DFT results

| Formula | System | Theory | Remark | Result |
|---|---|---|---|---|
| a shorted capacitor of tetragonal (P4mm) PbTiO3 (001) between VN(001) electrodes | 17 cation planes thick, ending in PbO, rock-salt VN strained to fit the film, abrupt single-domain model, planes counted from the interface that the polarization points away from | r2SCAN+rVV10 | not checked against measurements; the electrode is strained by up to 5.3% | LDOS at EF (cation plane 13) 0.0028 per eV per cation; LDOS at EF (cation plane 14) 0.24 per eV per cation; LDOS at EF (cation plane 15) 0.018 per eV per cation; LDOS at EF (cation plane 16) 0.49 per eV per cation; LDOS at EF (cation plane 17) 0.37 per eV per cation |
| a shorted capacitor of tetragonal (P4mm) BaTiO3 (001) between V(001) electrodes | 16 cation planes thick, ending in TiO2 below and BaO above, bcc V strained to fit the film, abrupt single-domain model, polarized away from the top interface, planes counted from the interface that the polarization points away from | r2SCAN+rVV10 | not checked against measurements; the electrode is strained by up to 5.9% | LDOS at EF (cation plane 13) 0.0032 per eV per cation; LDOS at EF (cation plane 14) 0.23 per eV per cation; LDOS at EF (cation plane 15) 0.0080 per eV per cation; LDOS at EF (cation plane 16) 0.83 per eV per cation |
| a shorted capacitor of tetragonal (P4mm) PbTiO3 (001) between TiN(001) electrodes | 17 cation planes thick, ending in PbO, rock-salt TiN strained to fit the film, abrupt single-domain model, planes counted from the interface that the polarization points away from | r2SCAN+rVV10 | not checked against measurements; the electrode is strained by up to 8.1% | LDOS at EF (cation plane 13) 0.0048 per eV per cation; LDOS at EF (cation plane 14) 0.32 per eV per cation; LDOS at EF (cation plane 15) 0.033 per eV per cation; LDOS at EF (cation plane 16) 0.56 per eV per cation; LDOS at EF (cation plane 17) 0.37 per eV per cation |